Within DFT (PBE), MgPbZnS$_3$ [Imm2] (at 4 GPa) is found to have a longest Mg–X distance (X = first-shell neighbor) of 2.806 Å and a volume change of -5.623 %.

CrVO4-type TiSiO$_4$ was studied in DFT (PBEsol), where its lowest optical phonon frequency at Γ (imaginary shown as negative) equals -69.37 cm-1, its ε$_∞$ (isotropic average) equals 4.663 and its orientationally averaged refractive index in the long-wavelength limit equals 2.159.